Simulation summary

## Ta solutes at the symmetric Σ11 (113)[1-10] tilt boundary in fcc Cu, 1.18 solute atoms/nm²
r²SCAN results
remark: this method missed its lab check
minimum segregation energy over all sites, relative to the most stable bulk Cu site (negative if bound): -0.29 eV